Nb₃TiGe₂Sn₂ [P3m1]
functional: HISS
volume: 19.2 Å3/atom